{"formula": "La4Ga3Sn", "sg": "Pmm2", "xc": "r²SCAN", "volume [Å³ per atom]": 29.3}
{"formula": "Hf3MnRu2", "sg": "P4/mmm", "xc": "r²SCAN", "volume [Å³ per atom]": 16.9}